DFT results

## InPt₂Sc₂ (P4/mbm), neutral Va_Sc center, 30-atom simulation cell
HSE06 results
density of electronic states g(E) within roughly 0.4 eV on either side of the Fermi level: 0.476 states/eV per atom

## Br₆GeSbTl (P312), (11-20) facet, 10.7 Å slab
PBEsol results
surface energy γ: 0.14 J m-2

## SrIrNiSb2, (100) film, about 11 Å thick (on the ordered crystal's own axes), with Co for the outermost Ir
r2SCAN results
total magnetic moment per atom: 0.12 Bohr magnetons per atom

## ordered In₀.₂₅Al₀.₇₅P (R3m), Cd_In center, 1 out of 4
LDA results
remark: doubtful: it includes the strain energy of another functional's geometry
substitution energy E_sub: 0.91 eV